## HCl* dissociation to Cl* + H* on Cl-precovered (5.6 nm⁻²) Al-terminated RuAl(100), surface cell area 1.07 nm²
harmonic transition-state theory on optB88-vdW//rev-vdW-DF2 results
remark: the same calculation in rev-vdW-DF2 missed its lab check on clean surfaces' barriers; the search may have missed a lower arrangement of the layer
log10(k_rev/s⁻¹) at 300 °C, per site at unit coverages: 0.5